Computed values

When Ir2CoNi5Si8 (Pm) (+2% uniaxial strain along [010]) is calculated with MACE-MPA-0 (machine-learned potential), the atomic volume is 12.8 Å³ per atom. When monoclinic CdZnCl$_{2}$Br$_{2}$ (Cm, no. 8) (+3% (100) biaxial strain, out-of-plane dimension fixed) is calculated with r2SCAN+D3(BJ), the E$_{strain}$ is 10.77 meV per atom and the mean in-plane normal stress in the tension-positive convention is 2.411 GPa. When LaGdV2O6 (P4/mmm) (at 4 GPa) is calculated with HSEsol (remark: not the ground state; doubtful), the net magnetic moment μ is 1.10 μB/atom. We ran GGA-PBEsol on Ge3Si3N8 (P-6) (-0.75% biaxial strain in the (0001) plane) and found that its (0001) out-of-plane strain is 0.352 %. When a 2D form of TiSe$_{2}$ is calculated with HSE06 (remark: doubtful: this k-mesh is coarse for a metal), the work function Φ is 5.12 eV. When orthorhombic ZrSi$_{2}$O$_{6}$ (C222, no. 21) (constrained to the GeSi$_{2}$O$_{6}$ lattice) is calculated with LDA, the harmonic average of the effective mass of holes over crystal directions is 2.196 m_0. We ran PBE+U on monoclinic GdNbO$_{4}$ and found that its enthalpy of formation is -3.53 eV per atom. We ran GGA-PBEsol on tetragonal Th$_{3}$Al$_{2}$ (P4/mbm, no. 127) and found that its near-Fermi-level density of states (DOS, window half-width ≈ 0.2 eV) is 1.146 states/eV per atom, its shear modulus (VRH average) is 37.33 GPa, its aggregate Young's modulus Y (VRH) is 95.16 GPa, its c$_{11}$ is 117.3 GPa, its c$_{12}$ is 67.45 GPa and its c$_{13}$ is 49.35 GPa. When tetragonal Ba$_{2}$ZrTiO$_{6}$ (P4/mmm, no. 123) is calculated with GGA-PBE (remark: doubtful), the m$_{e}$* is 0.67 m_0. We ran rigid-ion Morse (force field) on ZrSnSi2O8 (Immm) (-3% biaxial strain in the (001) plane) and found that its E$_{strain}$ is 46.37 meV per atom and its mean in-plane normal stress in the tension-positive convention is -25.57 GPa. We ran GGA-PBE on cubic PtMnSi (F$\bar{4}$3m, no. 216) and found that its atomic volume is 16.3 Å³ per atom. We ran GGA-PBE on Tl3RuF6 (No. 225) and found that its net magnetic moment μ is 0.10 μB/atom.